Simulation summary

Compound; Symmetry; Case; Theory; Remark; Result; measured
aqueous Al-N scission with HF as the etching species (AlCl2(H2O)-NH2 cluster for AlN); -; 3 added explicit waters, c(etchant) = 1 mol/L, via initial addition of the new group to the metal; PBE0-D3(BJ)/SMD//B3LYP-D4; "this method missed its lab check; the metal has fewer neighbors than in many solids, so may react far more easily than its film; the metal may hold too few waters; ωB97M-V's barriers on metals are below measured ones"; "Gibbs free energy barrier at 25 °C (largest rise from the reactants or any preceding minimum) 54.7 kJ/mol; log10 of the Eyring rate constant per bond (s⁻¹) at 25 °C and 1 M etchant 3.2"; -
(01-12) rhombohedral Sb surface; R-3m; A7 structure, 15.8 Å slab, relaxed in the 1×1 cell, cut between atomic planes 2.92 Å apart; r2SCAN; may depend on the slab's thickness; E_vac − EF 4.3 eV; Sb (rhombohedral, R-3m): work function = 4.6 eV
hafnon (HfSiO4); -; Al–Ti complex (Al_Si–Ti_Hf), charge -1, Cs symmetry, local vibrational mode: the highest of 2, in a phonon gap; RPBE at r²SCAN's lattice; its lab check passed, but had no case like this; ω_harm 831 cm-1; -
reaction Ni(dmap)2* → Ni(dmap)* + dmap* on Ni/Si-terminated NiSi(111); -; dmap: 1-dimethylamino-2-propoxide; RPBE//rev-vdW-DF2; this method puts whole depositions too far uphill; reaction energy with each species adsorbed separately -1.03 eV; -